DFT results

- ScInN2 (R-3m), +0.8% biaxial strain in the (0001) plane: PET-OMAD-S (machine-learned potential) volume 12.0 Å³ per atom
- WMoS4 (No. 187): r2SCAN+D3(BJ) volume 17.9 Å³ per atom
- MoNi2Si2 (P4/mbm): r2SCAN volume 11.8 Å³ per atom
- Na2CaHfTe4 (No. 10), -0.8% (001) biaxial strain: r2SCAN volume 30.3 Å³ per atom